Calculated properties

Ir₂Rh₂Zn₂AlIn [P4̄2m] by BEEF-vdW => mixing energy relative to IrRhZnAl and IrRhZnIn in the P4̄3m structure 25.95 meV atom⁻¹